Within transition-state theory on optB88-vdW//r2SCAN+rVV10, the reaction O-H* + Hf(NMe2)4 → O-Hf(NMe2)3* + HNMe2 (Hf(NMe2)4 = tetrakis(dimethylamido)hafnium) at a full inhibitor layer of butanethiol (bound by BuSH + OH* → C4H9S* + H2O; 2.7 per nm²), less one molecule per cell, on amorphous TiO$_2$ with 4.1 OH per 100 Å² of surface (1.46 nm² cell, gas at 10 Pa) (remark: not checked against measurements; from a constrained structure, not a true saddle; one patch of a glass that a learned potential made; the true top may be higher; with estimated vibrations) is found to have a log10 of the net turnover frequency in s⁻¹ at 150 °C, neglecting competing reactions of 4.1, a log10 of the net turnover frequency in s⁻¹ at 250 °C, neglecting competing reactions of 4.1 and a log10 of the net turnover frequency in s⁻¹ at 350 °C, neglecting competing reactions of 4.0. The reaction N-H* + HfCl4 → N-HfCl3* + HCl at a full inhibitor layer of butanoic acid (bound by nPrCOOH + NH2* → C4H7O2* + NH3; 4.3 per nm²), less one molecule per cell, on amorphous Si$_3$N$_4$, surface groups: 4.3 NH$_2$/nm² + 4.3 NH/nm² (1.16 nm² cell, gas at 10 Pa) was studied in transition-state theory on r2SCAN+rVV10 (remark: not checked against measurements; its edge-sharing tetrahedra may be unusually reactive; one patch of a glass that a learned potential made; the slab has a lower form; with estimated vibrations), where its log10 of the net turnover frequency in s⁻¹ at 150 °C, neglecting competing reactions equals -6.3, its log10 of the net turnover frequency in s⁻¹ at 250 °C, neglecting competing reactions equals -2.6 and its log10 of the net turnover frequency in s⁻¹ at 350 °C, neglecting competing reactions equals -1.5. The reaction Hf(MeCp)2Me(OMe) → Hf(MeCp)2(OMe)* + Me* (Hf(MeCp)2Me(OMe) = methoxo(methyl)bis(methylcyclopentadienyl)hafnium) at a full inhibitor layer of trimethoxy(propyl)silane (bound by Si(nPr)(OMe)3 → SiC6H15O3* + ½ H2; 1.9 per nm²) on clean Ru(0001) (1.57 nm² cell, gas at 10 Pa) was studied in transition-state theory on rev-vdW-DF2//r2SCAN+rVV10 (remark: not checked against measurements; a product has no bond to the surface, and might desorb; an unconfirmed saddle; the product can fall back, so it assumes a further step that takes 1 s; with estimated vibrations), where its log10 of the net turnover frequency in s⁻¹ at 150 °C, neglecting competing reactions equals -23.1, its log10 of the net turnover frequency in s⁻¹ at 250 °C, neglecting competing reactions equals -20.8 and its log10 of the net turnover frequency in s⁻¹ at 350 °C, neglecting competing reactions equals -20.3. The reaction MoOF4 → MoOF3* + F* on clean W(110) (1.13 nm² cell, gas at 10 Pa) was studied in transition-state theory on rev-vdW-DF2//r2SCAN+rVV10 (remark: this method missed its lab check on sticking probabilities; a lower path may exist; other bonds change too; the adsorbed molecule has a nearly broken bond; with estimated vibrations), where its log10 of the net turnover frequency in s⁻¹ at 150 °C, neglecting competing reactions equals 4.3, its log10 of the net turnover frequency in s⁻¹ at 250 °C, neglecting competing reactions equals 4.2, its log10 of the net turnover frequency in s⁻¹ at 350 °C, neglecting competing reactions equals 4.2 and its log10 of the net turnover frequency in s⁻¹ at 450 °C, neglecting competing reactions equals 4.0. The reaction [C4H9S]* + SiH2I2 → I* + [C4H9S]SiH2I at a full inhibitor layer of butanethiol (bound by BuSH → C4H9S* + ½ H2; 5.6 per nm²) on bare TiN(100) slab (1.78 nm² cell, gas at 10 Pa) was studied in transition-state theory on optB88-vdW//r2SCAN+rVV10 (remark: not checked against measurements; a higher saddle may lie on the way; an unconfirmed saddle; other bonds change too; the reference layer relaxed to a lower form; with estimated vibrations), where its log10 of the net turnover frequency in s⁻¹ at 250 °C, neglecting competing reactions equals -14.1, its log10 of the net turnover frequency in s⁻¹ at 400 °C, neglecting competing reactions equals -10.9 and its log10 of the net turnover frequency in s⁻¹ at 550 °C, neglecting competing reactions equals -8.8. The reaction O-[C3H9Si]* + MoO2Cl2 → O-MoOCl2(O[C3H9Si])* at a full inhibitor layer of (dimethylamino)trimethylsilane (bound by SiMe3(NMe2) + H* → SiC3H9* + C2H7N; 3.9 per nm²) on amorphous Ta$_2$O$_5$ with 4.7 OH per 100 Å² of surface (1.27 nm² cell, gas at 10 Pa) was studied in transition-state theory on ωB97M-V//r2SCAN+rVV10 (remark: not checked against measurements; one patch of a glass that a learned potential made; the product can fall back, so it assumes a further step that takes 1 s; the slab has a lower form; with estimated vibrations), where its log10 of the net turnover frequency in s⁻¹ at 250 °C, neglecting competing reactions equals -19.9, its log10 of the net turnover frequency in s⁻¹ at 400 °C, neglecting competing reactions equals -17.4 and its log10 of the net turnover frequency in s⁻¹ at 550 °C, neglecting competing reactions equals -16.9. The reaction O-[C4H12NSi]* + Ru(acac)3 → O-Ru(acac)2* + [C4H12NSi]acac (Ru(acac)3 = tris(acetylacetonato)ruthenium) at a full inhibitor layer of bis(dimethylamino)dimethylsilane (bound by SiMe2(NMe2)2 + H* → SiC4H12N* + C2H7N; 2.1 per nm²) on amorphous SiO$_2$ with 4.1 OH per 100 Å² of surface (1.45 nm² cell, gas at 10 Pa) was studied in transition-state theory on rev-vdW-DF2//r2SCAN+rVV10 (remark: not checked against measurements; a higher saddle may lie on the way; crowded by its periodic images; one patch of a glass that a learned potential made; the slab has a lower form; with estimated vibrations), where its log10 of the net turnover frequency in s⁻¹ at 150 °C, neglecting competing reactions equals -43.2, its log10 of the net turnover frequency in s⁻¹ at 250 °C, neglecting competing reactions equals -35.9 and its log10 of the net turnover frequency in s⁻¹ at 350 °C, neglecting competing reactions equals -30.9. The reaction O-H* + Mo(NtBu)2(NMe2)2 → O-Mo(NtBu)2(NMe2)* + HNMe2 (Mo(NtBu)2(NMe2)2 = bis(tert-butylimido)bis(dimethylamido)molybdenum) at a full inhibitor layer of acetylacetone (enol) (bound by Hacac + OH* → C5H7O2* + H2O; 3.6 per nm²), less one molecule per cell, on amorphous Al$_2$O$_3$ with 7.2 OH per 100 Å² of surface (1.11 nm² cell, gas at 10 Pa) was studied in transition-state theory on ωB97M-V//r2SCAN+rVV10 (remark: not checked against measurements; a lower path may exist; crowded by its periodic images; one patch of a glass that a learned potential made; the slab has a lower form; with estimated vibrations), where its log10 of the net turnover frequency in s⁻¹ at 150 °C, neglecting competing reactions equals -17.2, its log10 of the net turnover frequency in s⁻¹ at 250 °C, neglecting competing reactions equals -15.4 and its log10 of the net turnover frequency in s⁻¹ at 350 °C, neglecting competing reactions equals -14.1. The reaction Mo(CO)6 → Mo(CO)5* + CO* at a full inhibitor layer of 1,2,4-triazole (bound by triazole → C2H3N3*; 2.6 per nm²) on clean Mo(110) (1.54 nm² cell, gas at 10 Pa) was studied in transition-state theory on optB88-vdW//r2SCAN+rVV10 (remark: not checked against measurements; from a constrained structure, not a true saddle; other bonds change too; the inhibitors move aside, over an unknown barrier; the top may be a constrained point on the way into the layer; with estimated vibrations), where its log10 of the net turnover frequency in s⁻¹ at 150 °C, neglecting competing reactions equals 2.9, its log10 of the net turnover frequency in s⁻¹ at 250 °C, neglecting competing reactions equals 1.2 and its log10 of the net turnover frequency in s⁻¹ at 350 °C, neglecting competing reactions equals -1.3. Within transition-state theory on rev-vdW-DF2//r2SCAN+rVV10, the reaction OH* + EtOH → OEt* + H2O (EtOH = ethanol) on amorphous MoO3 with 4.1 OH per nm² (a model of molybdenum's native oxide) (1.46 nm² cell, gas at 10 Pa) (remark: this method missed its lab check on sticking probabilities; one patch of a glass that a learned potential made) is found to have a log10 of the net turnover frequency in s⁻¹ at 150 °C, neglecting competing reactions of 1.5, a log10 of the net turnover frequency in s⁻¹ at 250 °C, neglecting competing reactions of 1.2, a log10 of the net turnover frequency in s⁻¹ at 350 °C, neglecting competing reactions of 1.0 and a log10 of the net turnover frequency in s⁻¹ at 450 °C, neglecting competing reactions of 0.8. The reaction MoOF4 → MoOF3* + F* (opening one of the surface's Si-Si bonds) on H-terminated Si(100)-(2×1), one H per surface dimer atom (1.18 nm² cell, gas at 10 Pa) was studied in transition-state theory on HSE06-D3(BJ)//r2SCAN+rVV10 (remark: r2SCAN+rVV10 missed its lab check on sticking probabilities; a lower path may exist; a spin crossing wasn't calculated; a structure isn't fully relaxed; an electron probably moves on adsorption; the product can fall back, so it assumes a further step that takes 1 s; with estimated vibrations), where its log10 of the net turnover frequency in s⁻¹ at 150 °C, neglecting competing reactions equals -6.4, its log10 of the net turnover frequency in s⁻¹ at 250 °C, neglecting competing reactions equals -7.1, its log10 of the net turnover frequency in s⁻¹ at 350 °C, neglecting competing reactions equals -8.0 and its log10 of the net turnover frequency in s⁻¹ at 450 °C, neglecting competing reactions equals -8.7. The reaction N-H* + SiCl4 → N-SiCl3* + HCl on amorphous Si$_2$N$_2$O surface model with NH$_2$, OH and NH groups at respective areal densities of 1.7, 3.4 and 3.4 nm⁻² (1.18 nm² cell, gas at 10 Pa) was studied in transition-state theory on ωB97M-V//r2SCAN+rVV10 (remark: r2SCAN+rVV10 missed its lab check on sticking probabilities; its edge-sharing tetrahedra may be unusually reactive; one patch of a glass that a learned potential made; the adsorbed by-product has given its proton to another atom; the slab has a lower form), where its log10 of the net turnover frequency in s⁻¹ at 150 °C, neglecting competing reactions equals -4.0, its log10 of the net turnover frequency in s⁻¹ at 250 °C, neglecting competing reactions equals -3.4, its log10 of the net turnover frequency in s⁻¹ at 350 °C, neglecting competing reactions equals -3.0 and its log10 of the net turnover frequency in s⁻¹ at 450 °C, neglecting competing reactions equals -2.6. The reaction Ru(EtCp)2 → C14H17Ru* + H* (by C-H scission; Ru(EtCp)2 = bis(ethylcyclopentadienyl)ruthenium) at a full inhibitor layer of aniline (bound by aniline → C6H6N* + ½ H2; 2.0 per nm²) on clean Co(0001) (1.47 nm² cell, gas at 10 Pa) was studied in transition-state theory on rev-vdW-DF2//r2SCAN+rVV10 (remark: not checked against measurements; assumes that the H is carried off; the inhibitors move aside, over an unknown barrier; with estimated vibrations), where its log10 of the net turnover frequency in s⁻¹ at 150 °C, neglecting competing reactions equals -2.1, its log10 of the net turnover frequency in s⁻¹ at 250 °C, neglecting competing reactions equals -2.0 and its log10 of the net turnover frequency in s⁻¹ at 350 °C, neglecting competing reactions equals -1.8. The reaction O-H* + RuO4 → O-RuO3(OH)* on OH-terminated 4H-SiC(0001) (one OH per surface Si atom) (0.98 nm² cell, gas at 10 Pa) was studied in transition-state theory on optB88-vdW//r2SCAN+rVV10 (remark: r2SCAN+rVV10 missed its lab check on sticking probabilities; a higher saddle may lie on the way; an electron probably moves on adsorption; on the hexagonally stacked one of this polytype's two terraces; the path was followed in a higher electronic state; the product can fall back, so it assumes a further step that takes 1 s), where its log10 of the net turnover frequency in s⁻¹ at 150 °C, neglecting competing reactions equals -21.6, its log10 of the net turnover frequency in s⁻¹ at 250 °C, neglecting competing reactions equals -19.9, its log10 of the net turnover frequency in s⁻¹ at 350 °C, neglecting competing reactions equals -18.7 and its log10 of the net turnover frequency in s⁻¹ at 450 °C, neglecting competing reactions equals -17.8. The reaction Hf(NEtMe)4 → HfC12H32N4(H)* (in which the surface's O-H bond parts, with what it took from the surface in brackets; Hf(NEtMe)4 = tetrakis(ethylmethylamido)hafnium) at a full inhibitor layer of butanethiol (bound by BuSH + OH* → C4H9S* + H2O; 3.3 per nm²), less one molecule per cell, on amorphous HfO$_2$ with 6.7 OH per 100 Å² of surface (1.19 nm² cell, gas at 10 Pa) was studied in transition-state theory on rev-vdW-DF2//r2SCAN+rVV10 (remark: not checked against measurements; from a constrained structure, not a true saddle; one patch of a glass that a learned potential made; the product can fall back, so it assumes a further step that takes 1 s; with estimated vibrations), where its log10 of the net turnover frequency in s⁻¹ at 150 °C, neglecting competing reactions equals -3.4, its log10 of the net turnover frequency in s⁻¹ at 250 °C, neglecting competing reactions equals -6.6 and its log10 of the net turnover frequency in s⁻¹ at 350 °C, neglecting competing reactions equals -8.8. Within transition-state theory on optB88-vdW//r2SCAN+rVV10, the reaction Hf(NMe2)4 → Hf(NMe2)3* + NMe2* (Hf(NMe2)4 = tetrakis(dimethylamido)hafnium) at a full inhibitor layer of trimethoxy(propyl)silane (bound by Si(nPr)(OMe)3 → SiC5H13O2* + CH3O*; 1.3 per nm²), less one molecule per cell, on bare C54-TiSi$_2$(001) slab (1.57 nm² cell, gas at 10 Pa) (remark: not checked against measurements; the product can fall back, so it assumes a further step that takes 1 s; the slab has a lower form; with estimated vibrations) is found to have a log10 of the net turnover frequency in s⁻¹ at 150 °C, neglecting competing reactions of -1.9, a log10 of the net turnover frequency in s⁻¹ at 250 °C, neglecting competing reactions of -1.3 and a log10 of the net turnover frequency in s⁻¹ at 350 °C, neglecting competing reactions of -0.9. The reaction H2 → H* + H* on adsorbate-free (010) face of NiSi (Miller indices referred to the Pnma cell with b shortest) (1.13 nm² cell, gas at 10 Pa) was studied in transition-state theory on optB88-vdW//r2SCAN+rVV10 (remark: r2SCAN+rVV10 missed its lab check on barriers; assumes that the H is carried off; the slab has a lower form), where its log10 of the net turnover frequency in s⁻¹ at 150 °C, neglecting competing reactions equals -0.9, its log10 of the net turnover frequency in s⁻¹ at 250 °C, neglecting competing reactions equals -0.2, its log10 of the net turnover frequency in s⁻¹ at 350 °C, neglecting competing reactions equals 0.3 and its log10 of the net turnover frequency in s⁻¹ at 450 °C, neglecting competing reactions equals 0.7. Within transition-state theory on r2SCAN+rVV10, the reaction Hf(NMe2)4 → C8H23HfN4* + H* (by C-H scission; Hf(NMe2)4 = tetrakis(dimethylamido)hafnium) at a full inhibitor layer of butanethiol (bound by BuSH → C4H9S* + ½ H2; 5.6 per nm²), less one molecule per cell, on clean Cu(110) (1.08 nm² cell, gas at 10 Pa) (remark: not checked against measurements; a product has no bond to the surface, and might desorb; assumes that the H is carried off; the inhibitors move aside, over an unknown barrier; with estimated vibrations) is found to have a log10 of the net turnover frequency in s⁻¹ at 150 °C, neglecting competing reactions of -20.1, a log10 of the net turnover frequency in s⁻¹ at 250 °C, neglecting competing reactions of -17.3 and a log10 of the net turnover frequency in s⁻¹ at 350 °C, neglecting competing reactions of -15.4.